With N12-SX, we obtain for the (001) surface of Mg4VO5 (space group I4/m) (8.5 Å film) (remark: not the ground state) a net magnetic moment of 0.30 μB/atom.
With MACE-MPA-0 (machine-learned potential), we obtain for the (1 0 0) surface plane of alpha-tellurium(IV) oxide (space group P4₁2₁2, tetragonal) (7.3 Å thick layer) a surface energy of 0.36 J/m2.
Calculations on the (100) surface of CsAgCdTe2 (space group I-4m2) (6.8 Å film) with DFT (PBEsol) yield an electron affinity of 3.47 eV.
With r2SCAN meta-GGA, we obtain for the (100) surface of SrAu5Zn (space group I-4m2) (10.7 Å film) a work function of 4.51 eV.
With PET-OMat-S (machine-learned potential), we obtain for the (001) surface of V4SiSe8 (space group F-43m) (5.0 Å film) a surface energy of 0.17 J/m2.
Calculations on Cl at the Se position (Cl_Se) in ordered ScSe₀.₅S₀.₅ (space group P6₃/mmc, hexagonal) (1 out of 8) with MS-B86bl yield a density of states within about 0.4 eV of the Fermi level of 0.413 states/eV per atom.
Calculations on Lu substituting for Pd (site 1 of 2) in TiAl3-type Pd3In (space group I4/mmm) (16.7% Lu) with DFT (PBEsol) yield a density of states within about 0.4 eV of the Fermi level of 0.407 states/eV per atom.
With HSE12+SOC, we obtain for Sn substituting for Y in YSi2 (space group P6/mmm) (1 in 8) a density of states within about 0.4 eV of the Fermi level of 0.418 states/eV per atom.